Computed values

BaCaAu2In2 [P-3m1] by r2SCAN → elastic stiffness constant C11 94.9 GPa, elastic stiffness constant C12 53.2 GPa, elastic stiffness constant C13 29.4 GPa, elastic stiffness constant C33 53.5 GPa, elastic stiffness constant C44 10.4 GPa, elastic stiffness constant C14 1.2 GPa
Ba7Ca2Mn5O20 [R-3m] by r2SCAN+U → K/μ 1.99, longitudinal speed of sound 5.43 km s⁻¹, transverse sound velocity 2.98 km s⁻¹, mean sound velocity vm 3.32 km s⁻¹, θ_Debye 402 K, amorphous limit of the lattice thermal conductivity 1.1 W/(m K)
Sr2ZnAl [R3m] by r2SCAN+rVV10 → volume 35.2 Å³ per atom
copper(III) oxide [#65] by r2SCAN → volume 9.9 Å³ per atom
YSmNBr3 [#12] by r2SCAN+rVV10 → nearest-neighbour Y–N distance 2.23 angstrom, nearest-neighbour Sm–N distance 2.36 angstrom, nearest-neighbour Y–Br distance 2.90 angstrom, nearest-neighbour Sm–Br distance 2.98 angstrom
Nb5SrO13 [#57] by r2SCAN → nearest-neighbour Nb–O distance 1.84 angstrom, nearest-neighbour Sr–O distance 2.54 angstrom
Ga3CuSc3 [#12] by r2SCAN (remark: metallic, and in good metals electrons carry most of the heat) → electron thermal conductivity ke at 300 K (WF law) 12 W/(m K), K/μ 1.64, longitudinal speed of sound 5.61 km s⁻¹, transverse sound velocity 3.26 km s⁻¹, mean sound velocity vm 3.61 km s⁻¹, θ_Debye 407 K, amorphous limit of the lattice thermal conductivity 0.97 W/(m K)
Ga2Rh4NiCr [#123] by r2SCAN → volume 13.3 Å³ per atom